Task: estimate the r²SCAN+rVV10 result for non-crystalline Ge₄₉S₅₁ (remark: a learned potential made the glass; this method failed its lab check; its conductivities tend to be low).
Answer: Allen–Feldman thermal conductivity κ_AF at 300 K 0.271 W/m-K and thermal diffusivity a (T = 300 K) 0.169 mm²/s

Task: estimate the r²SCAN+rVV10 result for non-crystalline 49.4SnO₂–16.9Ga₂O₃–13In₂O₃–20.8ZnO (mol%) (remark: a learned potential made the glass; this method failed its lab check; its conductivities tend to be low).
Answer: Allen–Feldman thermal conductivity κ_AF at 300 K 0.818 W/m-K and thermal diffusivity a (T = 300 K) 0.319 mm²/s

Task: estimate the r²SCAN+rVV10 result for non-crystalline C₆₄Si₃₆ (mass density 2.861 g cm⁻³) (remark: a learned potential made the glass; this method failed its lab check; its conductivities tend to be low).
Answer: Allen–Feldman thermal conductivity κ_AF at 300 K 1.30 W/m-K and thermal diffusivity a (T = 300 K) 0.618 mm²/s

Q: What does r²SCAN+rVV10 give for non-crystalline Sb₃₀Ge₂₆Se₄₄ (remark: a learned potential made the glass; this method failed its lab check; its conductivities tend to be low)?
A: The Allen–Feldman thermal conductivity κ_AF at 300 K is 0.165 W/m-K and the thermal diffusivity a (T = 300 K) is 0.120 mm²/s.

Q: What does r²SCAN+rVV10 give for non-crystalline 58.8ZrO₂–17.6La₂O₃–23.5HfO₂ (mol%) (remark: a learned potential made the glass; this method failed its lab check; its conductivities tend to be low)?
A: The Allen–Feldman thermal conductivity κ_AF at 300 K is 0.848 W/m-K and the thermal diffusivity a (T = 300 K) is 0.355 mm²/s.

Task: estimate the r²SCAN+rVV10 result for non-crystalline In₁₄Sb₁₀Te₇₆ (remark: a learned potential made the glass; this method failed its lab check; its conductivities tend to be low).
Answer: Allen–Feldman thermal conductivity κ_AF at 300 K 0.139 W/m-K and thermal diffusivity a (T = 300 K) 0.122 mm²/s

Q: What does r²SCAN+rVV10 give for non-crystalline 71Ta₂O₅–29Bi₂O₃ (mol%) (remark: a learned potential made the glass; this method failed its lab check; its conductivities tend to be low)?
A: The Allen–Feldman thermal conductivity κ_AF at 300 K is 0.629 W/m-K and the thermal diffusivity a (T = 300 K) is 0.286 mm²/s.

Task: estimate the r²SCAN+rVV10 result for non-crystalline Sb₂₇Ge₈Se₅₇Te₈ (remark: a learned potential made the glass; this method failed its lab check; its conductivities tend to be low).
Answer: Allen–Feldman thermal conductivity κ_AF at 300 K 0.149 W/m-K and thermal diffusivity a (T = 300 K) 0.117 mm²/s

Q: What does r²SCAN+rVV10 give for non-crystalline Ga₂₈Ge₂₈Se₄₄ (remark: a learned potential made the glass; this method failed its lab check; its conductivities tend to be low)?
A: The Allen–Feldman thermal conductivity κ_AF at 300 K is 0.253 W/m-K and the thermal diffusivity a (T = 300 K) is 0.164 mm²/s.

Q: What does r²SCAN+rVV10 give for amorphous Si59P27Al14 oxide (remark: a learned potential made the glass; this method failed its lab check; its conductivities tend to be low)?
A: The Allen–Feldman thermal conductivity κ_AF at 300 K is 0.854 W/m-K and the thermal diffusivity a (T = 300 K) is 0.492 mm²/s.

Task: estimate the r²SCAN+rVV10 result for non-crystalline 31.6ZrO₂–30.5HfO₂–13La₂O₃–24.9TiO₂ (mol%) (remark: a learned potential made the glass; this method failed its lab check; its conductivities tend to be low).
Answer: Allen–Feldman thermal conductivity κ_AF at 300 K 0.858 W/m-K and thermal diffusivity a (T = 300 K) 0.350 mm²/s

Task: estimate the r²SCAN+rVV10 result for amorphous Ta31Te69 oxide (remark: a learned potential made the glass; this method failed its lab check; its conductivities tend to be low).
Answer: Allen–Feldman thermal conductivity κ_AF at 300 K 0.560 W/m-K and thermal diffusivity a (T = 300 K) 0.268 mm²/s

Task: estimate the r²SCAN+rVV10 result for amorphous MgAl2O4 (remark: a learned potential made the glass; this method failed its lab check; its conductivities tend to be low).
Answer: Allen–Feldman thermal conductivity κ_AF at 300 K 1.50 W/m-K and thermal diffusivity a (T = 300 K) 0.605 mm²/s

Task: estimate the r²SCAN+rVV10 result for amorphous In62Sn24W14 oxide (remark: a learned potential made the glass; this method failed its lab check; its conductivities tend to be low).
Answer: Allen–Feldman thermal conductivity κ_AF at 300 K 0.731 W/m-K and thermal diffusivity a (T = 300 K) 0.301 mm²/s

Task: estimate the r²SCAN+rVV10 result for amorphous C86H14 at 2.292 g/cm³ (remark: a learned potential made the glass; this method failed its lab check; its conductivities tend to be low).
Answer: Allen–Feldman thermal conductivity κ_AF at 300 K 1.62 W/m-K and thermal diffusivity a (T = 300 K) 0.888 mm²/s

Q: What does r²SCAN+rVV10 give for non-crystalline SiO₁.₂₁₇N₀.₅₂₂ (remark: a learned potential made the glass; the cells have voids; this method failed its lab check; its conductivities tend to be low)?
A: The Allen–Feldman thermal conductivity κ_AF at 300 K is 0.981 W/m-K and the thermal diffusivity a (T = 300 K) is 0.558 mm²/s.

Q: What does r²SCAN+rVV10 give for non-crystalline As₄₈Te₅₂ (remark: a learned potential made the glass; this method failed its lab check; its conductivities tend to be low)?
A: The Allen–Feldman thermal conductivity κ_AF at 300 K is 0.132 W/m-K and the thermal diffusivity a (T = 300 K) is 0.105 mm²/s.

Q: What does r²SCAN+rVV10 give for non-crystalline Sb₅₈Te₄₂ (remark: a learned potential made the glass; this method failed its lab check; its conductivities tend to be low)?
A: The Allen–Feldman thermal conductivity κ_AF at 300 K is 0.168 W/m-K and the thermal diffusivity a (T = 300 K) is 0.142 mm²/s.

Task: estimate the r²SCAN+rVV10 result for non-crystalline 62.4SnO₂–30.1GeO₂–7.5In₂O₃ (mol%) (remark: a learned potential made the glass; this method failed its lab check; its conductivities tend to be low).
Answer: Allen–Feldman thermal conductivity κ_AF at 300 K 0.719 W/m-K and thermal diffusivity a (T = 300 K) 0.301 mm²/s

Q: What does r²SCAN+rVV10 give for non-crystalline 94HfO₂–6MgO (mol%) (remark: a learned potential made the glass; this method failed its lab check; its conductivities tend to be low)?
A: The Allen–Feldman thermal conductivity κ_AF at 300 K is 0.841 W/m-K and the thermal diffusivity a (T = 300 K) is 0.327 mm²/s.

Q: What does r²SCAN+rVV10 give for non-crystalline Ga₃₀Ge₁₀Te₄₄Se₁₆ (remark: a learned potential made the glass; this method failed its lab check; its conductivities tend to be low)?
A: The Allen–Feldman thermal conductivity κ_AF at 300 K is 0.163 W/m-K and the thermal diffusivity a (T = 300 K) is 0.127 mm²/s.

Task: estimate the r²SCAN+rVV10 result for amorphous Ga26Ge25Se49 (remark: a learned potential made the glass; this method failed its lab check; its conductivities tend to be low).
Answer: Allen–Feldman thermal conductivity κ_AF at 300 K 0.242 W/m-K and thermal diffusivity a (T = 300 K) 0.158 mm²/s

Task: estimate the r²SCAN+rVV10 result for non-crystalline Si₀.₈₁Zr₀.₁₉O₀.₅₂₈N₀.₉₈₁ (remark: a learned potential made the glass; this method failed its lab check; its conductivities tend to be low).
Answer: Allen–Feldman thermal conductivity κ_AF at 300 K 1.01 W/m-K and thermal diffusivity a (T = 300 K) 0.500 mm²/s

Task: estimate the r²SCAN+rVV10 result for non-crystalline 84.4HfO₂–15.6Al₂O₃ (mol%) (remark: a learned potential made the glass; this method failed its lab check; its conductivities tend to be low).
Answer: Allen–Feldman thermal conductivity κ_AF at 300 K 0.828 W/m-K and thermal diffusivity a (T = 300 K) 0.327 mm²/s

Task: estimate the r²SCAN+rVV10 result for non-crystalline As₂₅Se₅₄Te₂₁ (remark: a learned potential made the glass; this method failed its lab check; its conductivities tend to be low).
Answer: Allen–Feldman thermal conductivity κ_AF at 300 K 0.145 W/m-K and thermal diffusivity a (T = 300 K) 0.112 mm²/s

Task: estimate the r²SCAN+rVV10 result for non-crystalline 63SiO₂–37BaO (mol%) (remark: a learned potential made the glass; this method failed its lab check; its conductivities tend to be low).
Answer: Allen–Feldman thermal conductivity κ_AF at 300 K 0.516 W/m-K and thermal diffusivity a (T = 300 K) 0.289 mm²/s

Q: What does r²SCAN+rVV10 give for non-crystalline 29.9Al₂O₃–50.7ZnO–19.4In₂O₃ (mol%) (remark: a learned potential made the glass; this method failed its lab check; its conductivities tend to be low)?
A: The Allen–Feldman thermal conductivity κ_AF at 300 K is 0.825 W/m-K and the thermal diffusivity a (T = 300 K) is 0.325 mm²/s.

Task: estimate the r²SCAN+rVV10 result for non-crystalline 73TiO₂–27PbO (mol%) (remark: a learned potential made the glass; this method failed its lab check; its conductivities tend to be low).
Answer: Allen–Feldman thermal conductivity κ_AF at 300 K 0.847 W/m-K and thermal diffusivity a (T = 300 K) 0.353 mm²/s

Task: estimate the r²SCAN+rVV10 result for non-crystalline 57.5Al₂O₃–25.2SiO₂–17.3TiO₂ (mol%) (remark: a learned potential made the glass; this method failed its lab check; its conductivities tend to be low).
Answer: Allen–Feldman thermal conductivity κ_AF at 300 K 1.27 W/m-K and thermal diffusivity a (T = 300 K) 0.544 mm²/s

Task: estimate the r²SCAN+rVV10 result for non-crystalline 60In₂O₃–40HfO₂ (mol%) (remark: a learned potential made the glass; this method failed its lab check; its conductivities tend to be low).
Answer: Allen–Feldman thermal conductivity κ_AF at 300 K 0.793 W/m-K and thermal diffusivity a (T = 300 K) 0.318 mm²/s

Task: estimate the r²SCAN+rVV10 result for non-crystalline 67.5ZnO–22.7In₂O₃–9.8SnO₂ (mol%) (remark: a learned potential made the glass; this method failed its lab check; its conductivities tend to be low).
Answer: Allen–Feldman thermal conductivity κ_AF at 300 K 0.774 W/m-K and thermal diffusivity a (T = 300 K) 0.299 mm²/s

Q: What does r²SCAN+rVV10 give for non-crystalline Si₆₅H₁₉N₁₆ (mass density 2.004 g cm⁻³) (remark: a learned potential made the glass; this method failed its lab check; its conductivities tend to be low)?
A: The Allen–Feldman thermal conductivity κ_AF at 300 K is 0.559 W/m-K and the thermal diffusivity a (T = 300 K) is 0.351 mm²/s.